When a surface O atom (bonded to 2 Ga, and to Ga of the adsorbate; 0.3 Å above the adsorbate-free surface's top heavy atom) beside reacted GaMe3 (split into C2H6Ga (on O) and CH3 (on Ga)) on bare β-Ga2O3(010) (coverage 0.73 per nm²) is calculated with r2SCAN+rVV10 (remark: the surface is metastable, as it has a lower form; other products may be lower), the smallest bond length d(O–Ga) is 1.84 Å, the length of the longest oxygen–gallium bond is 1.88 Å and the d(O–Ga_ads) is 2.00 Å.